- interstitial nitrogen just below the aluminum-terminated (100) surface of NiAl, N coverage of 1.5 atoms/nm², most favorable site 2.15 to 4.3 Å beneath the surface: RPBE on rescaled rev-vdW-DF2 geometries (remark: the same calculation in rev-vdW-DF2 missed its lab check on pure metals) energy difference ΔE with respect to N at the surface adsorption site 2.71 eV
- low-cristobalite SiO$_{2}$(101) (single-silanol coverage: 4.9 nm⁻²), band of the symmetric C-H stretch of CH3 bonded to Si (3 modes per cell) at the reacting site before the step O-SiMe3* + Si2Cl6 → O-Si(SiCl3)Cl2* + SiMe3Cl (earlier: SiMe3(NMe2) binds at O-H and loses NMe2 as HNMe2; SiCl3 = trichlorosilyl), in-plane cell area of 1.6 nm²: DFT-PBEsol (remark: not checked against measurements; rough, from few k-points) total in-plane IR intensity per cell (both components added) 6.9 km/mol
- WS2, recoiling S atom, 2H polytype, bonded to 3 W, 150-atom cell at 0 K, at r2SCAN+rVV10's lattice, kicked along [0.8 -1 0.2 -0.14], 60° from pointing at a bonded neighbour, on a line that passes 1.4 Å from the S atom 2.8 Å ahead: r2SCAN molecular dynamics (remark: not checked against measurements; from the kinematics of one head-on collision with a free atom) kinematic threshold energy E$_{th}$ of incident H ions for any lasting lattice damage 116 eV, kinematic threshold energy E$_{th}$ of incident He ions for any lasting lattice damage 34.7 eV, kinematic threshold energy E$_{th}$ of incident B ions for any lasting lattice damage 18.2 eV, kinematic threshold energy E$_{th}$ of incident F ions for any lasting lattice damage 14.7 eV, kinematic threshold energy E$_{th}$ of incident Ar ions for any lasting lattice damage 13.9 eV, kinematic threshold energy E$_{th}$ of incident As ions for any lasting lattice damage 16.3 eV
- CH$_{2}$NC–H bond-breaking step CH$_{3}$NC* → CH$_{2}$NC* + H* on Ni-terminated δ-Ni$_{2}$Si(100) (b < a < c) with 15.3 Si nm⁻² preadsorbed, in-plane cell area 1.05 nm²: harmonic transition-state theory on r2SCAN+rVV10//rev-vdW-DF2 (remark: the same calculation in rev-vdW-DF2 missed its lab check on clean surfaces' barriers; the barrier may be too high, as the path starts above the reactants' lowest state; the surface itself rearranges) log10 of the rate constant of the forward reaction in s⁻¹ at 200 °C 0.3, log10 of the rate constant of the forward reaction in s⁻¹ at 300 °C 2.5, log10 of the rate constant of the forward reaction in s⁻¹ at 400 °C 4.1, log10 of the backward rate constant in site⁻¹ s⁻¹ at 300 °C and unit coverages 3.0
- bixbyite Y$_{2}$O$_{3}$, complex of calcium substituting for yttrium and fluorine substituting for oxygen, energetically preferred configuration in each charge state: DFT-HSE06 (remark: the supercell may bias an open shell's anisotropy; not checked against measurements) CTL (0/-1) referenced to the valence band edge, cell volume changed hydrostatically by -1.5% 5.442 eV, CTL (0/-1) referenced to the valence band edge, cell volume changed hydrostatically by +1.5% 5.368 eV, defect level (0/-1) above E$_{v}$ with -2% biaxial strain in the (001) plane, in the energetically preferred orientation 5.429 eV, defect level (0/-1) above E$_{v}$ with +2% biaxial strain in the (001) plane, in the energetically preferred orientation 5.313 eV, thermodynamic transition level (0/-1) relative to the valence band maximum, uniaxial stress along [110] giving -1% strain, energetically preferred orientation 5.405 eV, thermodynamic transition level (0/-1) relative to the valence band maximum, uniaxial stress along [110] giving +1% strain, energetically preferred orientation 5.381 eV
- interstitial hydrogen near the interface between amorphous Al$_{2}$O$_{3}$ and monolayer MoS$_{2}$, 0.3 Å into monolayer MoS$_{2}$ from interface 2, bonded to 1 O in charge state +1 and to 1 S in charge state -1: HSE06+D3(BJ) (remark: one site in one model; one charge is only metastable; includes a wider rearrangement of the stack; its depth differs with its charge; this method missed its lab check) E(+1/-1) − E$_{V}$, with E$_{V}$ of amorphous Al$_{2}$O$_{3}$ 4.65 eV, thermodynamic transition level (+1/-1), energy below the conduction band minimum of amorphous Al$_{2}$O$_{3}$ 0.79 eV
- aqueous reaction of HF$_{2}$⁻ and NH$_{4}$⁺ with Si(NH$_{2}$)$_{3}$-N(SiH$_{3}$)$_{2}$ (a model cluster for Si3N4) that breaks the Si–N bond, reactants plus 3 explicit H2O, preformed etchant complex conc. 1 M, associative mechanism: ωB97M-V/SMD//B3LYP-D4 (remark: this method missed its lab check; probably overstates the barrier, as another protonated group would leave first; a lower path may exist; ωB97M-V's Si-N barriers are far below those from measured etch rates) ΔG‡ component at 25 °C from the electronic energy in vacuum 67.8 kJ mol⁻¹, implicit-solvent correction to the activation free energy at 25 °C 53.0 kJ mol⁻¹, zero-point component ΔE$_{ZPE}$ of the Gibbs activation energy at 25 °C -15.3 kJ mol⁻¹, thermal enthalpy component of the free energy barrier at 25 °C 2.6 kJ mol⁻¹, entropic barrier −TΔS‡ at 25 °C -7.1 kJ mol⁻¹
- amorphous In-Ga oxide (In:Ga = 1:5), Ga atom (bonded to 4 O at 1.83 to 1.86 Å) (the 2nd highest in coupling of 3 such), defect-free, quenched sample 3: LAK on r2SCAN geometries (remark: such values missed their lab check; a learned potential made the glass) ⁷¹Ga QCC (C_Q) 13.4 MHz
- the aqueous cleavage of the B-O bond of BF2-OSi(OH)3 (a cluster model of borosilicate glass) by water (helped by H3PO4), 3 further explicit waters, etchant at 1 mol/L, associative path: r2SCAN-D4/SMD//B3LYP-D4 (remark: this method missed its lab check; the change with temperature is unreliable; a deeper minimum may come first, from which it would be higher) log10 k (Eyring, per bond, k in s⁻¹, 80 °C, 1 M etchant) 6.3, log10 k (Eyring, per bond, k in s⁻¹, 160 °C, 1 M etchant) 7.7
- OH-terminated amorphous InGaZnO$_{4}$ (6.9 OH nm⁻²), N atom (in C8H18N2W; bonded to C and W, and to Ga of the surface) of the adsorbed product of the step O-H* + O-W(NtBu)2(NMe2)* → (O)2W(NtBu)2* + HNMe2 (earlier: W(NtBu)2(NMe2)2 binds at O-H and loses NMe2 as HNMe2), adsorbed at an areal density of 0.86/nm²: r2SCAN on r2SCAN+rVV10 geometries (remark: one small patch, and a learned potential made the glass; the surface is metastable, as it has a lower form; the product may have lower forms) ground-state q$_{Bader}$(N) -1.35 e, N Bader charge (core-hole state, incl. hole charge) -1.21 e, increase in the adsorbate's Bader electron population with the core hole (an overestimate of the charge transfer) 0.40
- N$_{2}$H$_{4}$* → 2 NH$_{2}$* on F-precovered Mo(321) (10.8 F/nm²), in-plane cell area 1.11 nm²: harmonic transition-state theory on RPBE//rev-vdW-DF2 (remark: the layer rearranges into a higher form than its reference, and a lower one may exist) log10 of the rate constant of the forward reaction in s⁻¹ at 200 °C 6.2, log10 of the rate constant of the forward reaction in s⁻¹ at 300 °C 7.5, log10 of the rate constant of the forward reaction in s⁻¹ at 400 °C 8.4
- Sb on Si's site with added H near the interface of nitrided SiO2 on the polar faces of 4H-SiC, d = 3.1 Å into 4H-SiC, interface 1, 4H-SiC (0001) (Si face)/nitrided SiO$_{2}$: DFT-HSE06 (remark: one site in one model; its depth differs with its charge) integrated spin density in charge state +2 0.00 μB
- baddeleyite (ZrO$_{2}$), niobium substituting for zirconium, charge 0, spin 1/2, about C1 symmetry, nucleus: Nb with 7 O at 2.00 to 2.27 Å, part of the defect and with the most spin: DFT-HSE06 (remark: not checked against measurements) ⁹³Nb NQCC 126 MHz, quadrupolar asymmetry parameter η$_{Q}$ 0.48
- monoclinic HfO2 [P21/c], Sc on Hf's site next to Zr on Hf's site, charge 0, spin 1/2, about C1 symmetry, nucleus: Zr with 7 O at 2.02 to 2.28 Å, part of the defect, 3.77 Å from the atom with the most spin: DFT-HSE06 (remark: the isotropic part lacks core polarization) anisotropic component (A∥ − A$_{iso}$)/2 of the ⁹¹Zr hyperfine tensor -0.09 MHz
- N vacancy near the SiO$_{2}$/polar-Al$_{0.25}$Ga$_{0.75}$N interfaces, within Al$_{0.25}$Ga$_{0.75}$N at 1.3 Å from interface 1, formed by SiO$_{2}$ and the metal-polar (0001) surface of Al$_{0.25}$Ga$_{0.75}$N: HISS (remark: one site in one model; shallow levels aren't counted; the defect moves or rebonds away from this site) stable charge state q at E$_{F}$ = E$_{V}$ (Al$_{0.25}$Ga$_{0.75}$N) 3 e
- non-crystalline In-Zn oxide of metal composition In:Zn = 2:1, O atom (bonded to 4 In; 2.60 Å from the defect) at interstitial H (charge +1; as a hydroxyl; nearest metals Zn at 2.3 Å, In at 2.6 Å, In at 2.7 Å, In at 2.7 Å and In at 2.8 Å): HSE06 on r2SCAN geometries (remark: such values missed their lab check; a learned potential made the glass; the structure isn't a minimum in HSE06) C_Q (e²qQ/h) of ¹⁷O 3.26 MHz
- the transition state of the gas-phase protolysis Mo(CH2CHCH2)4 + HI → Mo(CH2CHCH2)3I + CH3CHCH2, singlet path, step 1 of 2: ωB97X-D3(BJ) H–C separation for the bond created by the reaction 1.33 Å, Mayer bond order of the new H–C bond made by the reaction 0.46
- Ir(111) covered by a quarter monolayer of fcc-hollow O in a (2×2) structure, band of the C-H stretch of CH bonded to two C and Ir (the lower in wavenumber of 2 such; one mode per cell) at the reacting site after the step RuCp2 → Ru(C5H5)* + C5H5*, in-plane cell area of 1.0 nm²: DFT-PBEsol (remark: not checked against measurements; the product may have lower forms) IR intensity per cell with the field normal to the surface 0.1 km/mol
- non-crystalline Ga-Zn oxide of metal composition Ga:Zn = 2:1, O atom (bonded to 3 Ga at 1.87 to 1.88 Å), no defects, quench #3: r2SCAN with semicore states (remark: such values missed their lab check; a learned potential made the glass) C_Q (e²qQ/h) of ¹⁷O 5.19 MHz
- adlayer of cod on Al/Cu-terminated θ-CuAl2(101), 1.41 nm² cell, cod: 1,5-cyclooctadiene: rev-vdW-DF2 (remark: not checked against measurements) mean adsorption energy per adsorbate at 0.7 per nm² (negative values mean binding) -0.58 eV, mean adsorption energy per adsorbate at 1.4 per nm² (negative values mean binding) -0.62 eV, mean adsorption energy per adsorbate at 2.1 per nm² (negative values mean binding) -0.67 eV, mean adsorption energy per adsorbate at 2.8 per nm² (negative values mean binding) -0.66 eV, mean adsorption energy per adsorbate at 3.6 per nm² (negative values mean binding) -0.42 eV
- non-crystalline In-Ga oxide of metal composition In:Ga = 1:2, In atom (bonded to 6 O; to 5 O without the defect; 3.23 Å from the defect) at an O vacancy (charge +2; the missing O was bonded to 3 Ga; nearest metals Ga at 2.0 Å, Ga at 2.1 Å, Ga at 2.2 Å, In at 3.2 Å and Ga at 3.7 Å): DFT-r2SCAN (remark: such values missed their lab check, which had only other elements; a learned potential made the glass; includes a lasting rearrangement of the glass; the sign means little, as η is near 1) C_Q(¹¹⁵In) -302 MHz, η$_{Q}$ 0.97
- hydroxylated α-Al2O3(0001), with 15.3 bridging OH per nm², band of the antisymmetric C-H stretch of CH3 bonded to C (mixed with the antisymmetric C-H stretch of CH2 bonded to C and Zn; 2 modes per cell) at the reacting site after the step O-SiMe3* + ZnEt2 → O-ZnEt* + SiMe3Et (earlier: SiMe3(NMe2) binds at O-H and loses NMe2 as HNMe2), 1.4 nm² cell: DFT-PBEsol (remark: such values missed their lab check in r2SCAN+rVV10; another conformer than in r2SCAN+rVV10; the product may have lower forms) intensity-weighted mean harmonic frequency 2977 cm^-1
- (100) germanium substrate, originally bare with buckled dimers in a p(2×2) pattern, that has taken up 1.6 × 10¹⁴ Br atoms cm⁻², recoil ejection of Br from the surface, single recoil event of 3.845 eV, outermost Br knocked outward at 0° to the surface normal, 1 Br-Ge bond to the substrate, 1.28 nm² supercell at 0 K: r2SCAN molecular dynamics atomic-sphere-projected spin magnetic moment of the bromine at 17.36 fs into the trajectory 0.00 μB, atomic-sphere-projected spin magnetic moment of the bromine at 38.43 fs into the trajectory 0.00 μB, atomic-sphere-projected spin magnetic moment of the bromine at 64.27 fs into the trajectory 0.00 μB, atomic-sphere-projected spin magnetic moment of the bromine at 91.04 fs into the trajectory 0.00 μB, atomic-sphere-projected spin magnetic moment of the bromine at 133.04 fs into the trajectory 0.42 μB
- amorphous indium gallium zinc oxide with an atomic ratio of In:Ga:Zn = 1:3:2, Zn atom (bonded to 4 O at 1.93 to 2.01 Å), no defects, quench #6: r2SCAN with semicore states (remark: such values missed their lab check; a learned potential made the glass) zinc-67 quadrupolar coupling C_Q 14.1 MHz